First-principles data

| crystal | symmetry | theory | bulk modulus [GPa] |
|---|---|---|---|
| CrCo₃ | Pm3̄m | r2SCAN | 293 |